Q: What does r2SCAN+U give for Mg3V7Si5O20 in C2/m?
A: The energy above the lowest-energy combination of other phases is 22 meV per atom.

Task: estimate the r²SCAN result for the cerium europium erbium nitride Ce3EuErN5 in P2_1/m.
Answer: energy above the lowest-energy combination of other phases 15 meV per atom and total density of states (TDOS) at E_F 0.86 per eV per atom

Q: What does r²SCAN give for Mn2CrTeS2 in Ibam (remark: with spin-orbit coupling)?
A: The energy above the lowest-energy combination of other phases is 81 meV per atom.

Task: estimate the r²SCAN result for the platinum gallium silicide PtGaSi2 in C2/m.
Answer: energy above the lowest-energy combination of other phases 91 meV per atom, atomisation energy per atom 4.80 eV atom⁻¹ and total density of states (TDOS) at E_F 0.24 per eV per atom

Q: What does r²SCAN give for the strontium tungsten germanide SrW5Ge3 in Pmma?
A: The energy above the lowest-energy combination of other phases is 69 meV per atom, the atomisation energy per atom is 6.04 eV atom⁻¹ and the total density of states (TDOS) at E_F is 0.33 per eV per atom.

Q: What does r²SCAN give for Lu2Ta5V3Fe20 in I-4m2?
A: The energy above the lowest-energy combination of other phases is 63 meV per atom and the total density of states (TDOS) at E_F is 0.87 per eV per atom.

Task: estimate the r²SCAN result for SrScRhS4 in P21/m.
Answer: energy above the lowest-energy combination of other phases 87 meV per atom and atomisation energy per atom 4.94 eV atom⁻¹

Q: What does r²SCAN give for the strontium zinc titanium nitride Sr2Zn2TiN4 in P2_1/c?
A: The energy above the lowest-energy combination of other phases is 37 meV per atom and the atomisation energy per atom is 4.29 eV atom⁻¹.

Q: What does HSEsol give for CsBPO4F in P2_13?
A: The energy above the lowest-energy combination of other phases is -48 meV per atom.

Q: What does r²SCAN give for YMo2N5 in Pmmn?
A: The energy above the lowest-energy combination of other phases is 85 meV per atom.

Task: estimate the r²SCAN result for Sr3WCr2MnCu2 in P-3m1.
Answer: energy above the lowest-energy combination of other phases 98 meV per atom, atomisation energy per atom 3.43 eV atom⁻¹ and total density of states (TDOS) at E_F 0.44 per eV per atom

Task: estimate the r2SCAN+rVV10 result for the scandium indium antimonide ScInSb2 in Pm.
Answer: energy above the lowest-energy combination of other phases 69 meV per atom and atomisation energy per atom 3.71 eV atom⁻¹

Task: estimate the r²SCAN result for the strontium zinc aluminum sulfide SrZnAl2S5 in Pna2_1.
Answer: energy above the lowest-energy combination of other phases 103 meV per atom and atomisation energy per atom 4.24 eV atom⁻¹

Task: estimate the r2SCAN+rVV10 result for BiVSiO6 in Pc.
Answer: energy above the lowest-energy combination of other phases 49 meV per atom and atomisation energy per atom 5.68 eV atom⁻¹

Task: estimate the r²SCAN result for LiBe4In4Al5Si6N20 in Pc.
Answer: energy above the lowest-energy combination of other phases 52 meV per atom

Q: What does r²SCAN give for intermetallic MnPdPt in Pmmm?
A: The energy above the lowest-energy combination of other phases is 8 meV per atom and the total density of states (TDOS) at E_F is 0.41 per eV per atom.